Calculated properties

Al(N(CH3)2)2(Me-amd) adsorbed on Al-terminated Ni2Al3(10-11), Me-amd: N,N'-dimethylacetamidinate by detailed balance with unit sticking on rev-vdW-DF2 (remark: this method missed its lab check on binding energies) → log10 of the desorption rate constant in s⁻¹ (200 °C) -10.4, log10 of the desorption rate constant in s⁻¹ (300 °C) -4.6, log10 of the desorption rate constant in s⁻¹ (400 °C) -0.5
non-crystalline HfO2 carrying 6.7 fluorine atoms per nm² of surface, surface Hf atom (bonded to 6 O, and to O of the adsorbate; 3.9 Å below the adsorbate-free surface's top heavy atom) beside intact adsorbed HCOOH, adsorbate coverage of 0.84 per nm² by PBEsol ΔSCF on r²SCAN+rVV10 geometries (remark: its lab check passed, but had no case like this; one small patch, and a learned potential made the glass; the surface is metastable, as it has a lower form; its calibration, in a metal, may not carry over; at best metastable, as a reacted form is lower; a bond of the surface opens; less sure for a transition metal in a compound) → core-level Hf 4f7/2 binding energy (from the vacuum level of the adsorbate-free surface, calibrated to one measured line) 22.08 eV
amorphous oxide with a metal composition of In:Ga:Zn = 3:2:1, O atom (bonded to 2 In and 1 Ga; 3.08 Å from the defect) at interstitial H (charge +1; as a hydroxyl; nearest metals Ga at 2.5 Å, In at 2.6 Å, In at 2.7 Å, In at 2.8 Å and In at 2.8 Å) by r2SCAN meta-GGA (remark: such values missed their lab check; a learned potential made the glass) → quadrupole coupling C_Q of ¹⁷O 4.71 MHz, field-gradient asymmetry η 0.54
otherwise H-covered 3C-SiC(001)-2×1, reaction N2(g) → N2* (addition to dangling bonds; one N atom bonds to each site) at the two atoms of one dimer (bare Si and bare Si), 1.52 nm² cell by rev-vdW-DF2//r²SCAN+rVV10 (remark: r2SCAN+rVV10 missed its lab check on barriers; no saddle was found) → activation barrier (from the adsorbed state) 0.69 eV, overall barrier (largest rise from any state to a later one) 0.69 eV
zinc(II) sulfide in #216, S vacancy at the intrinsic stacking fault on (111), defect charge of 0 by r2SCAN meta-GGA (remark: not checked against measurements) → segregation energy (on the site nearest the fault plane, negative if bound) -0.001 eV, segregation energy (on the lowest site near the fault, negative if bound) -0.007 eV
gaseous MoCl2(PMe3)2, name: dichlorobis(trimethylphosphine)molybdenum by binary-encounter-Bethe (BEB) theory on G0W0 levels//ωB97X-D3(BJ) (remark: not checked against measurements; a ground state's spin is unsure) → total electron-impact ionization cross section at 50 eV 41.8 Å², total electron-impact ionization cross section at 70 eV 42.8 Å², total electron-impact ionization cross section at 100 eV 40.6 Å², total electron-impact ionization cross section at 200 eV 31.0 Å², total electron-impact ionization cross section at 500 eV 17.7 Å², total electron-impact ionization cross section at 1000 eV 10.6 Å²
bare Pt(111) substrate, ordered monolayer of the phosphonic acid C7H9O3P (R-PO(OH)2 → RPO3H* + ½ H2, R = benzyl), molecules packed at 4.28 per nm², 2 to a cell by rev-vdW-DF2 (remark: this kind of calculation missed its lab check; such changes were mostly too negative) → change in work function on coating -1.84 eV
In-doped SrZrO3 perovskite with 1 In on Zr sites and 1 interstitial hydrogen per 8 f.u., lowest in energy of the arrangements tried, cell shape and volume relaxed, space group P1 by DFT-LDA (remark: not checked against measurements) → theoretical band gap 3.57 eV
Hf(NH2)Br3* → HfBr3* + NH2* on Hf/N-terminated HfN(100) by RPBE//rev-vdW-DF2 → activation barrier from the adsorbed reactant 1.51 eV
surface site with coordination number 5 on α-AlF3(01-12), ligand transfer F* + NbCl5 → Cl* + NbFCl4, which hands Cl to a top Al atom (originally bonded to 5 F), 1.92 nm² supercell by r²SCAN+rVV10 (remark: not checked against measurements; the ligand ends on another atom) → reaction energy (from the separated reactants to the separated products) 0.11 eV
SiH3CH3* dissociation into SiH2CH3* and H* on Si-terminated TaSi2(10-12) with 15.7 preadsorbed F atoms per nm², supercell area of 1.53 nm² by rev-vdW-DF2 (remark: this method missed its lab check on clean surfaces' barriers; the layer has a lower arrangement that the search missed; the surface itself rearranges; counts from the reactant's rearranged layer; the search may have missed a lower arrangement of the layer; may include a further rebuilding of the surface; any barrier to entering the layer is left out) → energy of the transition state relative to the gas-phase reactant 0.20 eV
reaction Ni(acac)2(g) + 3 N2H4(g) → Ni(s) + 6 HCN(g) + 4 CO(g) + 10 H2(g), acac: acetylacetonate by optB88-vdW//rev-vdW-DF2 (remark: this method missed its lab check, putting depositions too far uphill) → electronic reaction energy 12.67 eV, reaction free energy with each gas at 1 bar (200 °C) -0.96 eV, reaction free energy with each gas at 1 bar (300 °C) -3.21 eV, reaction free energy with each gas at 1 bar (400 °C) -5.48 eV